DFT results

crystal	symmetry	case	functional	remark	ΔE_sub [eV]
TaMoS4	P-6m2	As substituting for S (next to 3 Ta), 1 in 16	DFT-LDA	doubtful: it includes the strain energy of another functional's geometry	2.40
Al3B5N8	Cm	Zn on the Al site (site 1 of 3), 1 in 6	PBEsol+D3	doubtful: it includes the strain energy of another functional's geometry	3.66
SiGe	Imm2	Sb substituting for Ge (next to 3 Ge and 1 Si), under -1% of biaxial strain in the (001) plane ({10-10} on the underlying hexagonal axes), 1 in 16	optB88-vdW	doubtful: it includes the strain energy of another functional's geometry	0.94
Zn2SiGeAs4	I-4	Al on the Si site, 1 in 4	DFT (PBE)	-	-0.16
AgAl3	Cmmm	Pb substituting for Al (next to 4 Ag and 8 Al), 1 in 24	DFT (PBEsol)	-	1.16
tetragonal BiOI	P4/nmm	Cd substituting for Bi, 1 in 8	PBE+D3(BJ)	-	1.47
MoNbSe4	P-6m2	Cr on the Mo site, 1 in 4	DFT (PBE)	doubtful: it includes the strain energy of another functional's geometry	0.91
Sn2Si3C4Ge	Cm	P on the C site (site 3 of 4), 1 in 12	SevenNet-0 (machine-learned potential)	-	-1.02
InGaAl2SbAs3	Pm	Si on the Sb site, 1 in 4	RPBE	doubtful: it includes the strain energy of another functional's geometry	0.57
InGaZnO4	R3m	P on the O site (next to 1 Ga and 3 In), 1 in 16	DFT (PBEsol)	doubtful: it includes the strain energy of another functional's geometry	6.37
HfNI	R-3m	Y on the Hf site, 1 in 8	PBE+D3(BJ)	-	0.36
TiSn2SSe5	P3m1	Sb on the Se site (site 5 of 5), 1 in 20	r2SCAN+rVV10	doubtful: it includes the strain energy of another functional's geometry	1.94